DFT results

formula, case, functional, remark, isotropic HFCC of ²⁹Si [MHz], silicon-29 dipolar hyperfine coupling constant (A∥ − A_iso)/2 [MHz]
3C-carborundum, "B_C-B_C complex, 3C polytype, charge +1, spin 1/2, about Cs symmetry, nucleus: Si with 3 C at 1.86 to 1.90 Å and 1 B at 2.14 Å, 2.14 Å from the atom with the most spin, mean of 2 alike", HSE06, probably depends on the cell's size; the isotropic part lacks core polarization, -2.88, -5.71
diamond cubic elemental silicon, "S_Si-Se_Si complex, charge +1, spin 1/2, about C3v symmetry, nucleus: Si with 1 S at 2.29 Å and 3 Si at 2.33 to 2.36 Å, with the most spin, mean of 3 alike", r2SCAN on HSE06 geometries, probably depends on the cell's size; sensitive to the k-mesh; the isotropic part lacks core polarization, -21.7, -5.87